Computed values

According to HSE06 on r2SCAN geometries, an O atom (bonded to 2 In and 1 Ga; to 3 In and 1 Ga without the defect; 2.13 Å from the defect) at an O vacancy (charge 0; the missing O was bonded to 1 In and 2 Ga; nearest metals In at 1.4 Å, Ga at 2.0 Å, Ga at 2.5 Å, Zn at 3.5 Å and Ga at 3.5 Å) in amorphous mixed oxide of indium, gallium and zinc in the atomic proportions 2:3:1 (remark: such values missed their lab check; a learned potential made the glass; the sign means little, as η is near 1) has an oxygen-17 quadrupolar coupling C_Q of -4.51 MHz. According to r²SCAN, a Zn atom (bonded to 4 O at 1.91 to 2.09 Å) in amorphous InGaZnO4 of low density (4.75 g/cm³) (defect-free, quenched sample 2) (remark: such values missed their lab check; a learned potential made the glass) has a ⁶⁷Zn NQCC (C_Q) of 13.9 MHz and an electric field gradient asymmetry parameter of 0.69. At the rev-vdW-DF2//r2SCAN+rVV10 level, the reaction [C6H4N3]* + MoO2Cl2 → Cl* + [C6H4N3]MoO2Cl at a full inhibitor layer of benzotriazole (bound by benzotriazole + OH* → C6H4N3* + H2O; 3.6 per nm²) on amorphous Al2O3 film surface with an areal OH density of 7.2/nm² (1.11 nm² supercell) (remark: not checked against measurements; from a constrained structure, not a true saddle; one patch of a glass that a learned potential made; the slab has a lower form; the top may be a constrained point on the way into the layer) shows a ΔETS (vs. separated reactants) of 1.72 eV and an Ea from the adsorbed state of 2.13 eV. According to PBE0-D3(BJ)//ωB97X-D3(BJ), the electron-attachment-induced cleavage of vapor-phase AsH2Br into neutral AsH2 and the atomic bromine anion (remark: not checked against measurements) has a thermochemical threshold Eth(0 K) of -0.62 eV. At the PBEsol level, wz-AlN with a cation-site Ga concentration of 50% (fully relaxed, single Al24Ga24N48 SQS, single domain) (remark: not checked against measurements) shows a piezoelectric coefficient e33 of 1.09 C/m², a piezoelectric coefficient e31 of -0.52 C/m², a piezoelectric coefficient e15 of -0.34 C/m² and an effective piezoelectric stress coefficient e31,f of a clamped film of -0.81 C/m². At the HSE06-D3(BJ)//r2SCAN+rVV10 level, the etch step (*O)SiF3 + CH3F(g) → *OCH3 + SiF4(g) (CH3F breaking the last Si-O back bond; once the site has reacted with 1 HF) on amorphous SiO2 with 4.1 F per nm² (at the Si that starts bonded to F at 1.56, F at 1.57, F at 1.57 and O at 1.61 Å, whose 1.61 Å bond breaks, 1.45 nm² cell) (remark: r2SCAN+rVV10 missed its lab check on barriers; one patch of a glass that a learned potential made; one site of one small amorphous model; the surface is metastable, as it has a lower form) shows an energy barrier from the adsorbed reactants to the transition state of 2.47 eV, a transition state energy ETS referenced to the free reactants of 2.35 eV, a backward activation energy Ea,b (adsorbed products as reference) of 2.73 eV and an overall activation energy (maximum energy rise from any state to any later state, desorption included) of 2.47 eV. At the HSE06+rVV10 on r2SCAN+rVV10 geometries level, single W atom on S-deficient freestanding monolayer 1T-TiS2, one S atom removed from the top surface (remark: not checked against measurements; a lower path may be missing; a trap on the path costs more to leave; from below, a trap on the path costs more to leave; the highest hop lies on one face, not in the crossing) shows an Eb(top→bottom) through the sheet, referenced to the landing site of 0.93 eV and an Eb(bottom→top) through the sheet, referenced to the landing site of 1.30 eV. At the PBEsol level, Cl migration by the vacancy mechanism in monoclinic ZrO2 (space group P21/c) (path: the lowest for long-range travel within one plane, on O's site, paired with a vacancy of O, charge +1) (remark: a rival form or path lies close; not checked against measurements) shows a lowest principal component of the activation elastic dipole tensor, transition state minus the orientation average of the ground state (positive if the crystal expands) of -12.5 eV, an intermediate principal value of the saddle-point elastic dipole tensor relative to the orientation-averaged ground state (positive = expansive) of 1.7 eV and a maximum eigenvalue of the elastic dipole difference P_saddle − ⟨Pgs⟩, with ⟨ ⟩ the average over orientations (positive = expansive) of 13.4 eV.